Calculated properties

With MACE-MPA-0 (machine-learned potential), we obtain for Ag4Ru5 (I4/mmm) (remark: without LO-TO splitting) a highest phonon wavenumber at q = 0 (without LO–TO splitting) of 190 cm⁻¹.